First-principles data

formula; space group; system; functional; result
CdZn₂S₃; I4̄m2; +3% equibiaxial strain in (001); PET-MAD-S 1.6 (machine-learned potential); "energy relative to the unstrained cell 7.963 meV/atom; mean in-plane stress, positive in tension 1.927 GPa"
Hf₂Zr₂O; P4/mmm; -; LAK; volume 19 Å³ per atom
KYO₂; P6₃/mmc; -; PET-OMat-S (machine-learned potential); "mean lattice thermal conductivity at 300 K 6.967 W/(m K); lattice thermal conductivity across the c axis at 300 K 8.715 W/(m K); lattice thermal conductivity along the c axis at 300 K 3.471 W/(m K); mean lattice thermal conductivity at 300 K with a single isotope of each element 7.011 W/(m K)"
Sn₄MgS₅; R3̄m; -; MACE-MPA-0 (machine-learned potential); "elastic constant C44 35.41 GPa; Poisson's ratio (Hill average) 0.332; longitudinal speed of sound in a polycrystal 4.394 km/s; transverse speed of sound in a polycrystal 2.203 km/s; elastic Debye temperature 255.9 K"
InGa2P3; I-4m2; -1.2% biaxial strain in the (001) plane; PET-OMat-S (machine-learned potential); "lowest optical phonon at the zone centre (negative if imaginary) 70.77 cm⁻¹; mean lattice thermal conductivity at 300 K 44.96 W/(m K); lattice thermal conductivity across the c axis at 300 K 50.83 W/(m K); mean lattice thermal conductivity at 300 K with a single isotope of each element 46.86 W/(m K)"
GaAl2Sb3; P3m1; at 4 GPa; PET-OMAD-S (machine-learned potential); "mean lattice thermal conductivity at 300 K 23.11 W/(m K); lattice thermal conductivity across the c axis at 300 K 24.15 W/(m K); lattice thermal conductivity along the c axis at 300 K 21.02 W/(m K); mean lattice thermal conductivity at 300 K with a single isotope of each element 23.53 W/(m K)"
GaNbO4; P2/c; -; DFT-PBEsol; "lowest optical phonon at the zone centre (negative if imaginary) 134.8 cm⁻¹; mean electronic relative permittivity 5.532; long-wavelength refractive index (mean over directions) 2.352"
Cs₂Ge₂O₃; R3̄m; -; DFT (LDA); "elastic constant C13 6.44 GPa; elastic constant C33 39.92 GPa; elastic constant C44 12.13 GPa; Poisson's ratio (Hill average) 0.215; longitudinal speed of sound in a polycrystal 3.659 km/s; transverse speed of sound in a polycrystal 2.205 km/s"
MgZn₂Se₃; P31m; -; DFT-r2SCAN; electron effective mass 0.15 electron masses
Mo₃CuAl₄; P4/mmm; -; PET-OMAD-S (machine-learned potential); volume 14 Å³ per atom
Ga₂Al₂In₃P₇; Imm2; -; DFT-r2SCAN; theoretical band gap 1.9 eV
Cd3Zn2SeTe4; R3m; -; DFT-r2SCAN; electron effective mass 0.10 electron masses
MgPd₂Ga; Cmcm; -; DFT-r2SCAN; "lattice constant a 6.155 Å; lattice constant b 8.827 Å; lattice constant c 4.404 Å; density 8.519 g/cm³; mean distance to the nearest neighbour 2.658 Å"
Nb5In3; Cmmm; -; HSE12s; density of states within about 0.2 eV of the Fermi level 0.483 states/eV per atom
Au₅Ag; P4/mmm; -; DFT-r2SCAN; formation energy 0.0 eV per atom
TaTiMo₃; I4mm; -; EAM (force field); bulk modulus 210 GPa